First-principles data

BaNiSi2 [Cmcm], (130) surface, no spin; r2SCAN meta-GGA; work function Φ 3.26 eV
LuSbO4 [Cmmm], (010) surface; band alignment in G0W0 (on r2SCAN's bands); G₀W₀ ionisation potential (IP) 9.03 eV; one-shot GW electron affinity at the most stable facet 5.21 eV
Ge: germanium with 2 O and 1 Si added, structure 19ce75; PBEsol; energy referenced to the starting point 0.39 eV
ScOs3B4 [Cmcm, no. 63]; r2SCAN meta-GGA; E_form -0.50 eV per atom